r2SCAN+rVV10 gives perovskite-phase SrZrO3 with 2 gallium substituted for zirconium and 1 oxygen vacancy for every 8 formula units (lowest-energy arrangement found, fully relaxed cell, Amm2) (remark: not checked against measurements) a mean bond distance around Sr of 2.707 Å, a d_min of Sr bonds of 2.454 Å, an effective number of neighbours coordinating strontium of 8.4, a maximum deviation of strontium from its ideal crystallographic position of 0.18 Å, a mean bond distance around Zr of 2.086 Å and a d_min of Zr bonds of 2.057 Å.